DFT results

Compound, Space group, System, Functional, Result
Tm2RuB6, Pbam, 99Ru Mössbauer spectrum, r2SCAN, Ru isomer shift relative to Ru metal -0.21 mm/s; Ru Mössbauer quadrupole coupling constant e²qQ -0.24 mm/s; ruthenium electric field gradient (V_zz) -3.13 ×10²¹ V/m²; η of the EFG at Ru 0.09
strontium aluminate, No. 40, -, r2SCAN, band gap pressure coefficient 39.3 meV/GPa; calculated ∂E_g/∂(ln V) -3.55 eV; calculated logarithmic volume derivative of the minimum direct bandgap -3.55 eV; hydrostatic bulk modulus 90.4 GPa
Ba2Zn2GeSi, P4mm, -, r2SCAN, size of the Ge NMR quadrupolar coupling C_Q 1.66 MHz; position of the highest-frequency peak in the germanium NQR spectrum 0.276 MHz; silicon electric field gradient (V_zz) -0.26 ×10²¹ V/m²; η of the EFG at Si 0.00
Al4Au3La2Sb, No. 115, -, r2SCAN, average Bader volume per La atom 23.0 Å³; average Bader volume per Au atom 33.5 Å³; average Bader volume per Al atom 9.7 Å³; average Bader volume per Sb atom 30.4 Å³